Calculated properties

r²SCAN with semicore states run on amorphous mixed oxide of indium, gallium and zinc in the atomic proportions 1:4:1, Ga atom (bonded to 4 O at 1.85 to 1.86 Å), pristine, quenched model 8 (remark: such values missed their lab check; a learned potential made the glass) finished: ⁷¹Ga NMR quadrupolar coupling parameter C_Q = -13.0 MHz
rev-vdW-DF2 run on Al(C2H5)2(a) → Al(C2H5)(a) + C2H5(a), RuAl(110), Al/Ru termination (remark: this method missed its lab check) finished: ETS − EIS, with the adsorbed reactant as initial state = 0.00 eV
HSE06 run on SiO2 film on (11-20)-oriented 4H-SiC, Si atom (bonded to 3 C at 1.85 Å and 1 Si at 2.25 Å; bonded to the added Si; 6.8 Å into the 4H-SiC from the interface) at Si on C's site (charge +1; spin moment 1 μB; 6.9 Å into the 4H-SiC from the interface) in a stack (remark: one small model of the interface) finished: IAO-derived net atomic charge q(Si) in the ground state = 0.91 e
r²SCAN molecular dynamics run on WSe2 (tungsten(IV) selenide), W knock-on, 2H polytype, coordination 6 to Se, 150-atom box at 0 K, r2SCAN+rVV10-relaxed lattice, recoil direction about 3° from [10-10], 65° away from a neighbour bond, impact parameter 1.5 Å relative to the W atom 2.9 Å ahead (remark: not checked against measurements) finished: stored energy of the relaxed damage for a recoil energy of 29.7 eV = 9.06 eV
LAK on r²SCAN geometries run on amorphous In-Ga oxide (In:Ga = 1:1), O atom (bonded to 1 In and 2 Ga; 2.67 Å from the defect) at an O vacancy with one H 2.1 Å away (charge -1; as H on metal; the missing O was bonded to 2 In and 1 Ga; the metals nearest to the vacant site are Ga at 1.6 Å, In at 2.0 Å, In at 2.2 Å, In at 3.7 Å and Ga at 3.7 Å) (remark: such values missed their lab check; a learned potential made the glass; it may ionize in a larger cell; metals trap two of the electrons, and in HSE06 such forms are almost never as stable as charge +1) finished: ¹⁷O quadrupole coupling constant (C_Q) = 4.32 MHz
r2SCAN run on O-doped Ir Σ5 (310)[001] symmetric tilt grain boundary (fcc), 1 solute atom per 0.94 nm² (remark: only its sign was checked against measurements) finished: Δ(2γ_int) per solute atom in the Rice-Wang model, solute in the as-cleaved position (negative = embrittling) = -2.62 eV, areal change in separation energy caused by the solute, with no solute rearrangement to other sites on the fracture surface = -0.45 J m-2
r2SCAN run on rhombohedral LaAlO3 (space group R-3c), Nb on La's site finished: shortest Nb–O separation, defect charge +2 = 2.02 angstrom, displacement of Nb from the lattice site in charge state +2 = 0.54 angstrom, shortest Nb–O separation, defect charge +1 = 2.09 angstrom, displacement of Nb from the lattice site in charge state +1 = 0.77 angstrom, shortest Nb–O separation, defect charge 0 = 2.11 angstrom, displacement of Nb from the lattice site in charge state 0 = 0.75 angstrom
PBEsol ΔSCF on r²SCAN+rVV10 geometries run on bare β-Ga2O3(010), surface Ga atom (bonded to 3 O, and to O of the adsorbate; 0.1 Å below the adsorbate-free surface's top heavy atom; Ga-O 1.81 to 1.87 Å, Ga-adsorbate O 1.89 Å) beside reacted HCOOH (split into CHO2 (on Ga) and H (on O)), coverage 0.73 per nm² (remark: its lab check passed, but had no case like this; the surface is metastable, as it has a lower form; its calibration, in a metal, may not carry over; other products may be lower) finished: Ga 2p3/2 BE (vs. E_vac of the adsorbate-free surface, one-point calibration to experiment) = 1123.73 eV
RPBE//rev-vdW-DF2 run on dissociation of CHC* into C2* and H* on the Si-terminated NbSi2(10-12) surface precovered with 11.7 Si atoms/nm², A = 1.53 nm² (remark: the surface itself rearranges; the layer rearranges into a lower form than its reference; the layer has a lower arrangement that the search missed; the barrier may be too high, as the path starts above the reactants' lowest state; a lower path, on which other bonds change too, may exist) finished: Ea of the reverse step, with the products adsorbed apart as the reference = 1.56 eV
r2SCAN run on titanium segregated at the Ir(111)∥N-terminated wz-AlN(000-1) coincidence interface, areal solute density 1/0.77 nm⁻², commensurate 4:3 surface cells, θ = 30°, ε(AlN) = 1%, 1% (remark: not checked against measurements; an idealized interface, with no sites tried inside the AlN) finished: segregation energy at the most stable site, relative to a substitutional site in bulk Ir (negative = favorable segregation) = -0.40 eV
r²SCAN+rVV10 run on rocksalt-structured AlN with 25% of its cation sites taken by Mg and 8.33% by W, fully relaxed Al32Mg12W4N48 supercell, one special quasi-random structure finished: effective CN of N = 5.7, average bond length lav of N = 2.055 angstrom
HSE06 on r²SCAN geometries run on amorphous GaZnO_x (Ga/Zn = 1/5), O atom (bonded to 1 Ga and 2 Zn; 2.79 Å from the defect) at interstitial H (charge -1; as a hydroxyl; nearest metals Ga at 2.4 Å, Zn at 2.4 Å, Zn at 2.8 Å, Zn at 3.0 Å and Zn at 3.1 Å) (remark: such values missed their lab check; a learned potential made the glass; metals trap two of the electrons, and in HSE06 such forms are almost never as stable as charge +1; includes a lasting rearrangement of the glass) finished: ¹⁷O quadrupole coupling constant (C_Q) = 5.48 MHz
RPBE//r²SCAN+rVV10 run on surface-fluorinated rutile-type SnO2(110) with an areal F density of 9.3 nm⁻², ligand transfer F* + AlCl(CH3)2 → Cl* + AlF(CH3)2, which hands Cl to a top Sn atom (originally bonded to 5 O and 1 F), cell area 1.29 nm² (remark: not checked against measurements; its electronic state is in doubt; sensitive to the slab's thickness) finished: adsorption energy E_ads prior to reaction, with negative values for exothermic adsorption = -1.07 eV
r²SCAN ΔSCF on r²SCAN+rVV10 geometries run on bare Cu(111), surface Cu atom (bonded to 9 Cu, and to C of the adsorbate; level with the adsorbate-free surface's top heavy atom; one of 2 alike) beside intact adsorbed 3-hexyne, coverage 0.67 per nm² (remark: its lab check passed, but had no case like this) finished: EB(Cu 2p3/2) (EF = 0, calibrated to one experimental line) = 932.71 eV, Cu 2p3/2 CLS relative to the substrate component = -0.09 eV, Cu 2p3/2 CLS in the initial-state approximation, relative to the substrate peak = 0.00 eV, Cu 2p3/2 final-state shift vs. the substrate line = -0.09 eV
r2SCAN run on amorphous In-Ga-Zn oxide (In:Ga:Zn = 1:2:1), O atom (bonded to 1 In, 1 Ga and 1 Zn; 3.31 Å from the defect) at an O vacancy (charge 0; the missing O was bonded to 1 In, 1 Ga and 1 Zn; nearest metals Ga at 1.6 Å, Zn at 1.8 Å, In at 2.5 Å, Zn at 3.2 Å and Ga at 3.3 Å) (remark: such values missed their lab check; a learned potential made the glass) finished: ¹⁷O quadrupole coupling constant (C_Q) = 5.45 MHz, asymmetry parameter η of the electric field gradient tensor = 0.28
HSE06 run on nitrogen vacancy near the Si2N2O/Si(001) interface, 0.4 Å from interface 1 on the amorphous Si2N2O side, bonded to 3 Si atoms, EF at the valence-band top of Si, relative to molecular N2 (remark: one site in one model; not checked against measurements) finished: defect formation energy in charge state +1 = 1.08 eV, defect formation energy in charge state 0 = 2.80 eV, defect formation energy in charge state -1 = 3.79 eV